DFT results

According to HISS, a (10-10) film of Ca2Cu3 (about 11 Å thick, with Sr for the outermost Ca) (remark: doubtful) has a DOS within ~0.2 eV of EF of 0.487 states/eV per atom. At the vdW-DF2 level, Al3 Ni1 Sc3 Si2 (P-62m, hexagonal) shows a DOS within ~0.2 eV of EF of 0.484 states/eV per atom. At the GGA-PBEsol level, the (010) surface of ZrIr6Al5 (Cmmm) (12.5 Å film) shows a DOS within ~0.2 eV of EF of 0.555 states/eV per atom. According to HSE12s, the (11-20) surface of C1 Hf1 Sb1 Zr1 (P-3m1, trigonal) (thickness t = 5.1 Å) has a DOS within ~0.2 eV of EF of 0.381 states/eV per atom. According to DFT-LDA, the (001) surface of Ag2 O4 P1 (Fddd, orthorhombic) (thickness t = 11.8 Å) has a DOS within ~0.2 eV of EF of 0.459 states/eV per atom. At the GGA-PBEsol level, the (101) surface of Ni2 Ru1 Y3 (P4/mmm, tetragonal) (thickness t = 12.7 Å) shows a DOS within ~0.2 eV of EF of 0.694 states/eV per atom. At the DFT-LDA level, a (110) film of TiTaMnIr (about 9 Å thick, with Pd for the outermost Ir) shows a DOS within ~0.2 eV of EF of 0.676 states/eV per atom. At the BEEF-vdW level, Ag2 V3 (I4/mmm, tetragonal) shows a DOS within ~0.2 eV of EF of 0.811 states/eV per atom. According to r²SCAN, the (10-10) surface of As3 Ca2 Pd6 (P-62m, hexagonal) (thickness t = 12.6 Å) has a DOS within ~0.2 eV of EF of 0.329 states/eV per atom. According to r²SCAN, the (11-20) surface of NbAu2Ag (R3m) (5.8 Å film) has a DOS within ~0.2 eV of EF of 0.770 states/eV per atom. At the HSE level, the (100) surface of MnFeAl2 (I-4m2) (3.6 Å film) shows a DOS within ~0.2 eV of EF of 0.302 states/eV per atom, a spin polarization near the Fermi level of -8.34 % and a largest atomic spin magnetic moment of 3.795 μ_B. At the GGA-PBEsol level, the (100) surface of Fe1 Ni5 Pd2 (I4/mmm, tetragonal) (thickness t = 5.5 Å) shows a DOS within ~0.2 eV of EF of 1.227 states/eV per atom, a spin polarization near the Fermi level of -66.54 % and a largest atomic spin magnetic moment of 3.020 μ_B. According to GGA-PBEsol, the (110) surface of Co1 Fe1 Ga1 Rh1 (F-43m, cubic) (thickness t = 8.2 Å) has a DOS within ~0.2 eV of EF of 0.597 states/eV per atom, a spin polarization near the Fermi level of -24.01 % and a largest atomic spin magnetic moment of 3.018 μ_B. According to HSE, the (110) surface of Al1 Fe2 W1 (P4/mmm, tetragonal) (thickness t = 4.0 Å) has a DOS within ~0.2 eV of EF of 0.371 states/eV per atom, a spin polarization near the Fermi level of 30.04 % and a largest atomic spin magnetic moment of 2.961 μ_B. According to DFT-LDA, hcp barium (P6_3/mmc, hexagonal) has a DOS within ~0.2 eV of EF of 1.422 states/eV per atom and a mean magnitude of the group velocity on the Fermi surface of 3.002 10⁵ m/s. At the DFT-LDA level, the (100) surface of Co2 Ti2 Y1 (I4/mmm, tetragonal) (thickness t = 4.1 Å) shows a DOS within ~0.2 eV of EF of 0.977 states/eV per atom. At the vdW-DF3-opt1 level, a slab model of the (11-20) surface of Ag1 Ba1 Si1 (slab thickness of about 11 Å, surface indexed in the ordered cell) shows a DOS within ~0.2 eV of EF of 0.873 states/eV per atom. At the HSE level, the (001) surface of Ir2O2F3 (C2/c) (13.6 Å film) shows a DOS within ~0.2 eV of EF of 0.218 states/eV per atom. According to GGA-PBEsol, Ti2NbIn (Fm-3m) has a DOS within ~0.2 eV of EF of 0.877 states/eV per atom, a mean magnitude of the group velocity on the Fermi surface of 3.582 10⁵ m/s, an arithmetic mean of the Voigt and Reuss shear moduli of 51.31 GPa, an aggregate Young's modulus Y (VRH) of 136.7 GPa, a single-crystal elastic constant C11 of 183.6 GPa and a single-crystal elastic constant C12 of 112.4 GPa. According to HSE03, the (100) surface of Ir1 Ti4 Zr1 (C2/m, monoclinic) (thickness t = 12.1 Å) has a DOS within ~0.2 eV of EF of 0.671 states/eV per atom. According to HSE, the (10-10) surface of Mn4 Nb1 Zr1 (P-3m1, trigonal) (thickness t = 12.5 Å) has a DOS within ~0.2 eV of EF of 0.563 states/eV per atom, a spin polarization near the Fermi level of -5.54 % and a largest atomic spin magnetic moment of 4.289 μ_B. According to HSEsol, the (100) surface of Al2 Mg1 Zn2 (I4/mmm, tetragonal) (thickness t = 5.8 Å) (remark: doubtful) has a DOS within ~0.2 eV of EF of 0.389 states/eV per atom. At the HSE level, the (010) surface of Ge1 Rh1 Sc1 (Pnma, orthorhombic) (thickness t = 8.2 Å) shows a DOS within ~0.2 eV of EF of 0.444 states/eV per atom. According to r²SCAN, the (10-10) surface of Al3 Co2 Pt1 Zr3 (P-62m, hexagonal) (thickness t = 6.0 Å) has a DOS within ~0.2 eV of EF of 0.981 states/eV per atom.